Calculated properties

## CoRuIr (Cmcm)
r²SCAN results
mean Bader basin volume (Co): 10.4 Å³
mean Bader basin volume (Ru): 13.0 Å³
mean Bader basin volume (Ir): 15.6 Å³

## Eu2Os3B5 (C2)
r²SCAN results
mean Bader basin volume (Eu): 19.1 Å³
mean Bader basin volume (Os): 19.3 Å³
mean Bader basin volume (B): 9.3 Å³